First-principles data

dicobalt hexacarbonyl tert-butylacetylene adsorbed on fluorinated bixbyite In2O3(111), with 3.4 bridging F per nm², adsorbed as the whole molecule, 0.56 per square nanometre | rev-vdW-DF2//r2SCAN+rVV10 (remark: not checked against measurements) | adsorption energy (negative if bound): -0.81 eV
Si3H8 adsorbed on Si-terminated IrSi(011) (axes b < a < c) precovered with 5.1 F per nm², 1.57 nm² cell | r2SCAN+rVV10//rev-vdW-DF2 (remark: the same calculation in rev-vdW-DF2 missed its lab check on clean surfaces; an adsorbed state may be short-lived; it may split as it lands) | adsorption energy E_ads (negative = bound): -1.00 eV